Within r2SCAN, migration of the He interstitial in cubic TiN [Fm-3m, cubic] (at the highest saddle for diffusion in three dimensions, He next to 2 Ti and 2 N) is found to have a shortest helium-titanium distance of 1.76 Å, a shortest helium-nitrogen distance of 1.80 Å, a distance from He to the nearest ideal N lattice site of 1.50 Å and a site-to-site distance d for the He jump of 2.12 Å.